compound & space group & theory & average DOS within approximately ±0.4 eV of the Fermi level [states/eV per atom] \\
\hline
Zr-V-Cr compound ZrVCr4 & F-43m, cubic & WC & 0.908 \\